First-principles data

HgAu2S2 (C2/m); r2SCAN+rVV10; E_exfol 28.2 meV Å⁻²; exfoliation energy 240 meV/atom; monolayer ionization energy 5.97 eV
Co2Se12SnTa4 (C2/m); r2SCAN+rVV10; E_exfol 20.8 meV Å⁻²; exfoliation energy 71 meV/atom; single-layer electronic density of states at the Fermi energy 0.13 per eV per atom; band overlap energy of an isolated layer 0.07 eV; work function of the layer 5.41 eV
NaC3H2O3N3·H2O (P-1); r2SCAN+rVV10; E_exfol 52.8 meV Å⁻²; exfoliation energy 56 meV/atom; exfoliation energy of the unrelaxed monolayer 67.8 meV Å⁻²; monolayer ionization energy 7.24 eV
LiPbRbSe2 (C2/m); r2SCAN+rVV10; E_exfol 15.3 meV Å⁻²; exfoliation energy 63 meV/atom; E_exf (lower-energy stacking) 16.1 meV Å⁻²
PtTe2Ti (P21/c); r2SCAN+rVV10; E_exfol 21.8 meV Å⁻²; exfoliation energy 73 meV/atom; monolayer ionization energy 4.94 eV
MoSe2 (P63/mmc); r2SCAN+rVV10; E_exfol 20.6 meV Å⁻²; exfoliation energy 65 meV/atom; E_exf (lower-energy stacking) 22.7 meV Å⁻²; monolayer ionization energy 5.58 eV; monolayer electron affinity χ 4.01 eV
AsBrPo (P3m1); r2SCAN+rVV10; E_exfol 29.8 meV Å⁻²; exfoliation energy 140 meV/atom; exfoliation energy of the unrelaxed monolayer 37.4 meV Å⁻²; work function difference ΔΦ between the two faces of the monolayer 1.76 eV
Hf3NbSe8 (R-3m); r2SCAN+rVV10; E_exfol 18.1 meV Å⁻²; exfoliation energy 71 meV/atom; E_exf (lower-energy stacking) 20.2 meV Å⁻²; single-layer electronic density of states at the Fermi energy 0.17 per eV per atom
BaH2O4Sn2 (P21/m); r2SCAN+rVV10; E_exfol 33.3 meV Å⁻²; exfoliation energy 76 meV/atom; monolayer ionization energy 5.84 eV
N3Y4 (R-3m); r2SCAN+rVV10; E_exfol 148.7 meV Å⁻²; exfoliation energy 223 meV/atom; single-layer electronic density of states at the Fermi energy 0.22 per eV per atom; work function of the layer 3.56 eV; single-layer total magnetization 2.17 μB per formula unit
In2Te3 (P-3m1); r2SCAN+rVV10; E_exfol 17.2 meV Å⁻²; exfoliation energy 54 meV/atom; E_exf (lower-energy stacking) 21.5 meV Å⁻²; single-layer electronic density of states at the Fermi energy 0.30 per eV per atom; work function of the layer 5.63 eV
ScSe3Si (R-3); r2SCAN+rVV10; E_exfol 16.7 meV Å⁻²; exfoliation energy 61 meV/atom; monolayer ionization energy 6.51 eV; monolayer electron affinity χ 4.89 eV
HfS2 (P-3m1); r2SCAN+rVV10; E_exfol 17.8 meV Å⁻²; exfoliation energy 68 meV/atom; monolayer ionization energy 6.70 eV
BiBr8Hg2K (P-1); r2SCAN+rVV10; E_exfol 12.8 meV Å⁻²; exfoliation energy 69 meV/atom; monolayer ionization energy 7.17 eV
Al2BaSr2 (Cmc21); r2SCAN+rVV10; E_exfol 50.6 meV Å⁻²; exfoliation energy 157 meV/atom; single-layer electronic density of states at the Fermi energy 1.00 per eV per atom; work function of the layer 2.94 eV; out-of-plane distance between a layer's outermost nuclei 10.00 angstrom
At2Gd2Sn (P-3m1); r2SCAN+rVV10; E_exfol 14.1 meV Å⁻²; exfoliation energy 48 meV/atom; E_exf (lower-energy stacking) 14.5 meV Å⁻²; monolayer ionization energy 4.26 eV
Ta2NbS6 (C2/m); r2SCAN+rVV10; E_exfol 21.9 meV Å⁻²; exfoliation energy 72 meV/atom; E_exf (lower-energy stacking) 23.8 meV Å⁻²; single-layer electronic density of states at the Fermi energy 0.38 per eV per atom; work function of the layer 5.46 eV
FeCl3 (R-3); r2SCAN+U+rVV10; E_exfol 12.6 meV Å⁻²; exfoliation energy 50 meV/atom; monolayer ionization energy 8.04 eV; monolayer electron affinity χ 5.87 eV
C20H20MnN2O8 (P-1); r2SCAN+rVV10; E_exfol 19.4 meV Å⁻²; exfoliation energy 41 meV/atom; monolayer ionization energy 4.12 eV; monolayer electron affinity χ 3.39 eV
Bi2Ge2Te5 (P-3m1); r2SCAN+rVV10; E_exfol 19.2 meV Å⁻²; exfoliation energy 34 meV/atom; monolayer ionization energy 5.18 eV
C8H5KO4 (Pca21); r2SCAN+rVV10; E_exfol 15.0 meV Å⁻²; exfoliation energy 13 meV/atom; monolayer ionization energy 5.65 eV; monolayer electron affinity χ 1.81 eV
CuNiTe (C2/m); r2SCAN+rVV10; E_exfol 29.1 meV Å⁻²; exfoliation energy 67 meV/atom; single-layer electronic density of states at the Fermi energy 0.55 per eV per atom; work function of the layer 4.35 eV; out-of-plane distance between a layer's outermost nuclei 4.47 angstrom
F6HfMn (C2/m); r2SCAN+U+rVV10; E_exfol 19.5 meV Å⁻²; exfoliation energy 65 meV/atom; monolayer ionization energy 7.57 eV
NaC6O2Br4 (P21/c); r2SCAN+rVV10; E_exfol 15.3 meV Å⁻²; exfoliation energy 35 meV/atom; monolayer ionization energy 5.20 eV; monolayer electron affinity χ 4.59 eV